formula	space group	system	functional	remark	largest atomic spin magnetic moment [Bohr magnetons]
MoO2	Fm-3m	(110) surface, 8.7 Å film	r²SCAN	doubtful: two programs disagree under PBEsol	1.449
rhombohedral CoFe2Ni	R3m	(11-20) face, d_slab = 6.2 Å	r²SCAN	-	3.204
trigonal Cl6KNaOs	P312	-	HSE06	-	1.381
MgMn2SnO6	R3	-	LDA	-	4.617